First-principles data

[rev-vdW-DF2] *RhCl3 + *AlCl2 → *AlCl3 + *RhCl2 on the mixed Al/Rh-terminated RhAl(110) surface (remark: this method missed its lab check; the path may rise further; only an estimate, as no saddle converged): activation barrier from the separately adsorbed reactants = 0.36 eV
[ωB97X-D3(BJ)] gaseous TeMeBr, name: bromo(methyl)tellurium: zero-point energy = 1.027 eV, lowest harmonic wavenumber = 144 cm-1, highest harmonic wavenumber = 3209 cm-1
[r2SCAN+rVV10] polar orthorhombic (Pca21) ZrO2 with Al on 6.25% of the cation sites and compensating vacancies on 1.56% of the O sites, (001) epitaxial film, biaxial strain of -3%, alloy modelled by one Zr30Al2O63 SQS, spatially uniform switching via a tetragonal structure: volume per cation site (at the transition state) = 32.25 Å³, calculated band gap (at the transition state) = 4.10 eV
[ωB97X-D3(BJ)] gaseous W(CO)4(PF3)⁺, doublet, cation of: tetracarbonyl(trifluorophosphine)tungsten: highest Hirshfeld spin population on one carbonyl ligand = 0.15, Hirshfeld spin population on the trifluorophosphine ligand = 0.04
[r2SCAN+rVV10] SiH(NMe2)3 adsorbed on bare Si0.5Ge0.5(100), with buckled dimers (p(2×2)), coverage 0.82 per nm², intact (remark: one random arrangement of the alloy): deformation energy of the surface = 0.44 eV, deformation energy of the adsorbate = 0.82 eV, interaction energy of the deformed adsorbate and surface = -2.98 eV, nonlocal dispersion term of the adsorption energy = -0.70 eV
[r2SCAN+rVV10] rock salt AlN with Mg on 4.17% of the cation sites and Ta on 2.08% of the cation sites, stress-free, one quasi-random Al45Mg2TaN48 cell (remark: not checked against measurements): lattice constant a = 4.058 Å
[DFT (r2SCAN)] a-InGaZnO (In:Ga:Zn = 2:1:3), In atom (bonded to 6 O; to 5 O without the defect; 3.40 Å from the defect) at an O vacancy holding two H (charge 0; as two H on metals; the missing O was bonded to 1 In, 1 Ga and 2 Zn; nearest metals Ga at 1.9 Å, Zn at 2.1 Å, Zn at 2.1 Å, In at 2.4 Å and Zn at 3.3 Å) (remark: not checked against measurements; a learned potential made the glass; with the core hole its sign may differ): initial-state In 1s binding-energy shift (relative to its element's mean in the defect-free film) = 0.07 eV, initial-state In 1s binding-energy shift (relative to the same atom without the defect) = 0.05 eV
[RPBE//rev-vdW-DF2] reaction NH3* + Cl* → NH2* + HCl* on Mo(110) precovered with 5.3 Cl per nm², 1.12 nm² surface supercell (remark: an adsorbed state may be short-lived): reverse activation barrier from the separately adsorbed products = 0.22 eV
[ωB97M-V//PBE0-D3(BJ)] the gas-phase reaction MoCpEt(CO)3 + H2 → MoCpH(CO)3 + C2H6 (remark: not checked against measurements; oxidative addition wasn't searched): activation enthalpy at 298 K (one step, from separated reactants) = 197.7 kJ/mol, Gibbs energy of activation at 298 K and 1 bar (one step, from separated reactants) = 228 kJ/mol, Gibbs energy of activation at 500 K and 1 bar (one step, from separated reactants) = 250 kJ/mol, Gibbs energy of activation at 700 K and 1 bar (one step, from separated reactants) = 273 kJ/mol
[hybrid DFT (HSE06)] bixbyite In2O3 in Ia-3, Ge on In's site next to N on O's site, charge +1, spin 1/2, on the In site with 6 O at a mean 2.18 Å, about C1 symmetry, nucleus: Ge with 5 O at 1.93 to 1.99 Å and 1 N at 1.96 Å, part of the defect, 1.96 Å from the atom with the most spin (remark: this charge is never the stable one): quadrupole coupling eQVzz/h of ⁷³Ge = 31.4 MHz, field-gradient asymmetry η = 0.45, net spin on the atom (in its Voronoi cell) = -0.009 electrons, net s spin on the atom (in its PAW sphere) = -0.006 electrons, net p spin on the atom (in its PAW sphere) = -0.009 electrons
[harmonic transition-state theory on RPBE//rev-vdW-DF2] reaction Si3H8* + Cl* → SiH3SiH2SiH2* + HCl* on Si-terminated ZrSi2(021) (axes c < a < b) (remark: a pose with a barely broken bond is lower; a lower minimum lies just before the saddle; probably too high; only an estimate, as no saddle converged; further bonds break past the saddle): log10 of the forward rate constant in s⁻¹ (200 °C, per site at unit coverages) = 5.8, log10 of the forward rate constant in s⁻¹ (300 °C, per site at unit coverages) = 7.2, log10 of the forward rate constant in s⁻¹ (400 °C, per site at unit coverages) = 8.2
[hybrid DFT (HSE06)] alpha-Al2O3 in R-3c, N on O's site next to N on O's site, charge -1, spin 1/2, about C1 symmetry, nucleus: Al with 2 N at 1.84 to 1.99 Å and 4 O at 1.87 to 2.09 Å, 1.99 Å from the atom with the most spin (remark: the isotropic part lacks core polarization): isotropic ²⁷Al hyperfine coupling a = -31.0 MHz, axial ²⁷Al hyperfine coupling b (A∥ = a + 2b) = 2.41 MHz